First-principles data

Within BEEF-vdW, YCo2Ge2 (I4/mmm, #139) is found to have a computed band gap of 0.0 eV.